Simulation summary

At the r2SCAN+U level, the copper iron chromium oxide CuFe4CrO8 (C2/m) shows a volume of 10.5 Å³/atom. According to r2SCAN+rVV10, PoI4 (C2/c) has a volume of 42.9 Å³/atom. According to HSE06, the zirconium telluride ZrTe (P63/mmc) has a computed band gap of 0.00 eV. According to r2SCAN+U, Ni2Co3O8 (R-3m) has a largest atomic moment of 1.67 μB, a magnetisation of 0.09 T and a lead of parallel spins over the best other order of -57.5 meV per magnetic atom.